Simulation summary

At the r2SCAN level, PbSbO2Br (Cmcm) shows an electron mass (along c) of 0.27 m_e, an electron mass (along a) of 0.31 m_e and an electron mass (along b) of 0.52 m_e.

According to r2SCAN, ULi₂GeSe₄ (P2/m) has an electron mass (along b) of 3.2 m_e and an electron mass (at 2° from a) of 4.7 m_e.

According to r²SCAN+rVV10, LaCuSnSe3 (P21/m) has an electron mass (along b) of 0.57 m_e, an electron mass (at 8° from [101]) of 0.63 m_e and an electron mass (at 7° from [10−1]) of 2.8 m_e.

According to r²SCAN+rVV10, (N2H6)(H2PO4)2 (P21/c) has an electron mass (at 5° from the normal to the bc plane) of 0.54 m_e, an electron mass (at 5° from c) of 0.71 m_e and an electron mass (along b) of 1.1 m_e.

At the r2SCAN level, BiLaBa₂O₆ (P2₁/c) shows an electron mass (at 10° from the normal to the ab plane) of 0.47 m_e and an electron mass (across that direction) of 0.57 m_e.

According to r²SCAN+rVV10, gamma-S (P2/c) has an electron mass (at 15° from the normal to the bc plane) of 1.5 m_e, an electron mass (along b) of 2.2 m_e and an electron mass (at 15° from c) of 4.2 m_e.

According to r²SCAN+rVV10, sodium tetraiodoindate (P2₁/c) has an electron mass (normal to the bc plane) of 0.77 m_e, an electron mass (along b) of 2.5 m_e and an electron mass (along c) of 2.5 m_e.

At the r2SCAN level, TiY₂Li₃S₆ (C2/m) shows an electron mass (at 15° from [10−1]) of 0.70 m_e, an electron mass (at 16° from [101]) of 1.3 m_e and an electron mass (along b) of 1.3 m_e.

According to r²SCAN+U, CaMoO3 (P21/c) has an electron mass (at 16° from a) of 1.9 m_e, an electron mass (at 16° from the normal to the ab plane) of 2.6 m_e and an electron mass (along b) of 3.0 m_e.

According to r2SCAN, ordered Rb₁.₅Na₀.₅ZnH₄ (P3̄m1) has an electron mass (in the ab plane) of 0.44 m_e and an electron mass (along c) of 0.82 m_e.

According to r²SCAN+rVV10, AuAgLi₂I₄ (I4̄2m) has an electron mass (in the ab plane) of 0.27 m_e and an electron mass (along c) of 0.31 m_e.

According to r²SCAN+rVV10, LaKSiTe₄ (P2₁) has an electron mass (along b) of 0.53 m_e, an electron mass (at 4° from a) of 1.5 m_e and an electron mass (at 4° from the normal to the ab plane) of 9.9 m_e.

At the r²SCAN+rVV10 level, C₁₇H₁₁LaO₁₁ (P1̄) shows an electron mass (at 14° from [11−1]) of 9.5 m_e, an electron mass (at 8° from [1−1−1]) of 11 m_e and an electron mass (at 32° from a) of 35 m_e.

According to r2SCAN, AlAg₂AsS₄ (P1) has an electron mass (at 19° from c) of 0.65 m_e, an electron mass (at 14° from [1−10]) of 1.6 m_e and an electron mass (at 2° from [11−1]) of 2.1 m_e.

According to r²SCAN+U, CrCa₂SbO₆ (P2₁/m) has an electron mass (at 6° from c) of 0.79 m_e, an electron mass (at 6° from the normal to the bc plane) of 0.87 m_e and an electron mass (along b) of 2.3 m_e.

At the r2SCAN level, InAuZn₂S₄ (I4̄2m) shows an electron mass (in the ab plane) of 0.14 m_e and an electron mass (along c) of 0.16 m_e.

According to r²SCAN+rVV10, C9H5ClN2OS (P-1) has an electron mass (at 12° from [1−11]) of 4.0 m_e, an electron mass (at 24° from the normal to the bc plane) of 4.4 m_e and an electron mass (at 8° from [011]) of 11 m_e.

According to r²SCAN+U, CaMo2O4 (Cmcm) has an electron mass (along a) of 0.99 m_e, an electron mass (along b) of 3.4 m_e and an electron mass (along c) of 3.7 m_e.

At the r²SCAN+rVV10 level, C₁₂H₁₆Cl₂N₄O₅ (P1̄) shows an electron mass (at 24° from [1−10]) of 8.7 m_e, an electron mass (at 15° from [110]) of 11 m_e and an electron mass (at 8° from the normal to the ab plane) of 23 m_e.

At the r²SCAN+rVV10 level, C₇H₁₁N₃O₂S (P1̄) shows an electron mass (at 4° from b) of 3.2 m_e, an electron mass (at 4° from the normal to the bc plane) of 5.8 m_e and an electron mass (at 11° from c) of 23 m_e.

According to r²SCAN+rVV10, C8H7BF3K (Pca21) has an electron mass (along c) of 2.3 m_e and an electron mass (along a) of 2.6 m_e.

At the r²SCAN+rVV10 level, C₇H₁₁MnN₅O₇ (P1̄) shows an electron mass (at 10° from [1−10]) of 24 m_e.

According to r²SCAN+rVV10, PuYRbBr₆ (P3̄1c) has an electron mass (in the ab plane) of 4.8 m_e and an electron mass (along c) of 21 m_e.

According to r2SCAN, VInCu₂S₄ (Ama2) has an electron mass (along c) of 2.8 m_e, an electron mass (along a) of 3.7 m_e and an electron mass (along b) of 7.2 m_e.